We ran r2SCAN+rVV10 on Tl6Hg3SeS2 (C2/m, #12) and found that its states at the Fermi level is 0.18 per eV per atom.

We ran r2SCAN+rVV10 on Cs2GaAcI6 (C2/m) and found that its volume is 49 Å³/atom.